{"formula": "Pt_5 on Si(111):CH3, one CH3 per outermost Si atom", "case": "most stable configuration found, no reaction with the surface", "xc": "r²SCAN+rVV10", "remark": "this method missed its lab check; includes a change of depth between the clusters; a larger cell may hold a lower, longer shape; rests on an intact structure that is metastable against reacting with the surface", "energy cost of dividing into two surface-bound clusters with 3 and 2 atoms [eV]": 2.34}